{"formula": "Hf4WCN4", "sg": "I4mm", "xc": "MACE-MPA-0 (machine-learned potential)", "volume [Å³/atom]": 11.5}
{"formula": "magnesium silver gallium telluride (MgAgGaTe3)", "sg": "Cm, no. 8", "xc": "r²SCAN", "ΔHf [eV atom⁻¹]": -0.55}